First-principles data

r2SCAN meta-GGA gives KNaMnH6 (P42/mmc) (remark: doubtful) a CBM effective mass of 1.20 m₀. PET-MAD-S 1.6 (machine-learned potential) predicts that SrRhIrGe2 (I-4m2) (+1.5% biaxial strain in the (110) plane) has a strain energy E_s of 4.847 meV atom⁻¹ and a ⟨σ_∥⟩ (tension positive) of 2.635 GPa. r2SCAN+rVV10 predicts that ScS (P63/mmc) has a Debye temperature from elastic constants of 560.6 K. rVV10 gives CBrN (P4/nmm) (at 0.5 GPa) a volume per atom of 21.0 Å³/atom. PBEsol+DMFT predicts that SrNbF6 (Fm-3m) has a largest long-lived d-shell local moment in the paramagnetic state of 0.913 μ_B and a maximum instantaneous local moment of a d shell of 1.316 μ_B. GAM predicts that Ti3Nb4N7 (R-3m) has a mean density of states in a window of roughly ±0.4 eV centred on E_F of 0.474 states/eV per atom. DFT (PBEsol) predicts that Cr2InTaO6 (R3) has a magnetic moment per atom of 0.20 μ_B/atom. MACE-MPA-0 (machine-learned potential) predicts that LaScO3 (R-3c) has a formation energy from the elements of -3.66 eV per atom. HSE06+D3 predicts that NaHSe (P4/nmm) (on the lattice of NaHS) (remark: doubtful: two programs disagree under rev-vdW-DF2) has a calculated direct band gap of 3.595 eV. MACE-MPA-0 (machine-learned potential) gives HfTiVTa2C5 (Pm) (+1.6% biaxial strain in the (001) plane) a strain energy E_s of 9.871 meV atom⁻¹ and a ⟨σ_∥⟩ (tension positive) of 8.922 GPa. r2SCANh gives HfV2WO10 (P4) (remark: doubtful: the cell's symmetry or starting geometry may have kept it from a lower structure) a calculated direct band gap of 2.181 eV. r2SCAN meta-GGA predicts that W2Ta3Ni (P4/mmm) has a formation energy from the elements of 0.11 eV per atom. r2SCAN meta-GGA predicts that SrPd2In (Pmma) (-1% biaxial strain in the (001) plane) has a distance from Pd to its farthest first-shell neighbor of 3.417 angstrom and a relative change in the (001) interplanar spacing of 0.785 %. HSE06 hybrid DFT predicts that BaSr2Ti3O9 (P-3m1) (+0.8% uniaxial strain along [11-20]) has a calculated direct band gap of 3.474 eV. HSE06 hybrid DFT predicts that Li2PbF6 (P-31m) has a calculated direct band gap of 5.286 eV. LAK gives CaPdAgSn2 (I-4m2) a volume per atom of 25.1 Å³/atom. mBEEF predicts that SnIBr2 (C2/m) (-3% biaxial strain in the (001) plane) has a calculated band gap of 2.35 eV. HSE06 hybrid DFT predicts that Hf2Ni4ZnAl (P-3m1) has a volume per atom of 14.2 Å³/atom. PBEsol+DMFT predicts that MoGa6 (Fm-3m) has a calculated band gap of 0.00 eV. vdW-DF2 predicts that GaGe (F-43m) has a volume per atom of 27.7 Å³/atom. DFT (PBEsol) gives CoIr2Pd2 (I4/mmm) (remark: doubtful: two programs disagree under PBEsol) a mean density of states in a window of roughly ±0.2 eV centred on E_F of 1.442 states/eV per atom. r2SCAN meta-GGA gives Ga3AlPAs3 (Pmm2) (+3% uniaxial strain along [100], other dimensions held) a strain energy E_s of 8.639 meV atom⁻¹ and a tension-positive uniaxial stress of 4.155 GPa. MS-PBEl gives Mg2Cu3Si (R-3m) a volume per atom of 14.1 Å³/atom. DFT (PBEsol) gives YSc2Pd3 (P4/mmm) (+1.6% biaxial strain in the (001) plane, other dimensions held) a mean density of states in a window of roughly ±0.2 eV centred on E_F of 0.680 states/eV per atom and a ⟨σ_∥⟩ (tension positive) of 3.828 GPa.